First-principles data

formula	symmetry	case	theory	remark	electron effective mass [electron masses]
MgBi₂HfO₆	R3, rhombohedral	fixed MgBi₂TiO₆ cell	LDA	-	0.56
GaB₃N₂As₂	Pmm2, orthorhombic	-	optB86b-vdW	doubtful: the gap is so narrow that the bands may be inverted	0.47
Li₂NbBiO₆	R3̄, rhombohedral	-	PBEsol	-	0.72
Au₄PF	P4̄3m, cubic	-	PBE	-	0.19
HfTiO₄ (hafnium titanate)	Pmn2₁, orthorhombic	external pressure of 20 GPa	r²SCAN	doubtful	1.44
MgPb4SSe4	I4mm	-	PBE	-	0.24
MnBr₂ (manganese(II) bromide)	C2/m, monoclinic	under biaxial strain of +0.8% in the (001) plane	MS2	doubtful	1.85
Al₃PAs₂	Imm2, orthorhombic	fixed Ga₃PAs₂ cell	r²SCAN	doubtful	0.32